DFT results

Crystal, Case, Method, Remark, Result
the gas-phase dissociative ionization e⁻ + SnF2Cl → SnFCl⁺ + F + 2 e⁻, -, PBE0-D3(BJ)//ωB97X-D3(BJ), not checked against measurements, minimum energy thermochemically required for the reaction at 0 K 13.04 eV
indium(III) phosphide, "Au(In), total spin moment of 1 μB in the -1 charge state and 0 μB in the -2 charge state", HSE06, -, (1-/2-) level relative to the valence band maximum 0.84 eV; (1-/2-) level's depth below the conduction band minimum 0.51 eV
4H-silicon carbide, "Ir(C), 4H, C(k) site, q = +1, defect concentration 1×10²⁰ cm⁻³, free-carrier scattering neglected, directionally averaged", HSE06 (partly with r²SCAN force constants) + T-matrix and Boltzmann transport, "the same calculation in r2SCAN missed its lab check on dopants that give free carriers; from a small supercell, whose images affect the defect strongly", lattice thermal conductivity κL at 300 K in the mass-only approximation for defect scattering 136 W m-1 K-1
gaseous Nb(N(CH3)2)5, "N2 bath gas at 100 Pa, reactant at 10 Pa", unimolecular rate theory on ωB97M-V//PBE0-D3(BJ), this method missed its lab check on main-group rates, "lg(k_upper / s⁻¹) at 100 °C, one-step unimolecular decomposition, sum over channels -5.1; lg(k_upper / s⁻¹) at 200 °C, one-step unimolecular decomposition, sum over channels -1.1; lg(k_upper / s⁻¹) at 300 °C, one-step unimolecular decomposition, sum over channels 2.0; lg(k_upper / s⁻¹) at 400 °C, one-step unimolecular decomposition, sum over channels 4.5; lower bound on the temperature at which the total one-step unimolecular decomposition rate reaches 0.01 s⁻¹ 175 °C"
"amorphous multicomponent oxide with In, Ga and Zn cations in a mole ratio of 3:1:2", "36 In atoms, quenched sample no. 2, free of defects", r2SCAN, not checked against measurements; a learned potential made the glass, "initial-state In 1s core-electron binding energy (CEBE) relative to the mean of all In atoms, averaged across the 17 with bonds to 5 O 0.07 eV; initial-state In 1s core-electron binding energy (CEBE) relative to the mean of all In atoms, averaged across the 18 with bonds to 6 O -0.08 eV"
"aqueous cleavage of the Si-O bond of Si(OH)-O at a corner of the cube Si8O12, whose other corners bear H (a cluster model of SiO2) by water", "microsolvated by 3 additional waters, in pure water, associative channel", ωB97M-V/C-PCM//B3LYP-D4, this method missed its lab check, "G(reactant complex) − G(separated reactants) at 25 °C 15.2 kJ mol⁻¹; Gibbs energy of activation Δ‡G for TS1 measured from the isolated reactants (formation of the Si-O bond, 25 °C) 62.3 kJ mol⁻¹; G(adduct intermediate) − G(separated reactants) at 25 °C 61.4 kJ mol⁻¹; relative Gibbs energy of TS2 at 25 °C (Si-O cleavage and 4 H transfers, separated reactants set to zero) 103.4 kJ mol⁻¹; relative Gibbs energy of the post-reaction complex (25 °C, separated reactants as zero) 21.0 kJ mol⁻¹"
gas-phase dissociation AsH2(SiMe3) → AsH2 + SiMe3, -, r²SCAN-D4//ωB97X-D3(BJ), not checked against measurements, bond dissociation energy (BDE) at 0 K 2.80 eV
(-111) face of bare monoclinic ZrO2, "ordered monolayer of the thiol C18H38S (R-SH → RS* + H*, R = octadecyl, H* on a surface anion)", optB88-vdW on rev-vdW-DF2 geometries, "not checked against measurements; a small difference, which magnifies errors; at one density or more, protons moved, so the layer isn't quite the equation's product", "ΔE per added molecule (2.25 → 4.51 molecules/nm², ΔE < 0 favorable) -3.0 eV"